With HSE03, we obtain for a (0001)-oriented slab of CoCu4 (~10 Å thick ({111} of the parent cubic lattice)) a calculated bandgap energy of 0.00 eV.
With HSE06, we obtain for Br incorporated on the S sublattice (next to 1 Hf and 2 Zr) in a sheet of HfS6TaZr (1/18 substitution) (remark: doubtful: it includes the strain energy of another functional's geometry) a substitution energy of -0.02 eV.
With PBEsol, we obtain for Cu substituting for Hg in Hg3AsS4Br (P63mc) (1 in 12) a substitution energy of 0.79 eV.
With r2SCAN, we obtain for the Al2CoCu(110) surface (Fm-3m, #225) (4.1 Å slab) a DOS within ~0.2 eV of E_F of 0.763 states/eV per atom.
With SOGGA, we obtain for Ta4W5 (P-3m1) a calculated bandgap energy of 0.00 eV.
Calculations on a neutral vacancy on the O sublattice (site 2 of 5) in CdO8Sn7 (Pmm2, #25) (supercell of 32 atoms) with rVV10 (remark: doubtful: the average over energy may be far from the value at the Fermi level itself, and can even change the other way) yield a DOS within ~0.4 eV of E_F of 0.094 states/eV per atom.
Calculations on a neutral interstitial C atom in Co2Pt (I4/mmm, #139) (supercell of 27 atoms) with PBEsol yield a DOS within ~0.4 eV of E_F of 1.009 states/eV per atom, a spin polarization near E_F of -47.90 %, a net spin magnetization integrated over the cell of 31.51 Bohr magnetons and a largest on-site spin moment of 1.826 Bohr magnetons.
Calculations on the Bi2Hf3P2Zr(11-20) surface (P3m1, #156) (9.5 Å slab) with HSEsol yield a DOS within ~0.2 eV of E_F of 0.335 states/eV per atom.
Calculations on the neutral P self-interstitial in Al5As2In2P5 (R3m, #160) (42-atom supercell, elemental reference states) with r2SCAN yield a defect formation enthalpy ΔH_f of 2.85 eV.
With HSE06, we obtain for the InSeTl(100) surface (C2/m, #12) (5.4 Å slab) a CBM depth below vacuum of 3.08 eV.
With HSE06, we obtain for P incorporated on the O sublattice (next to 2 Hf, 1 Mg and 1 Zn) in HfMgO4Zn (Imma, #74) (1/16 substitution) (remark: doubtful) a calculated largest eigenvalue gap in the neighborhood of the Fermi level of 1.341 eV.
Calculations on Cd incorporated on the Zn sublattice (next to 4 S) in Mg2S3SeZn2 (R3m, #160) (1/8 substitution) with MN12-SX yield a calculated largest eigenvalue gap in the neighborhood of the Fermi level of 2.963 eV and a calculated highest occupied to lowest unoccupied eigenvalue gap of 2.963 eV.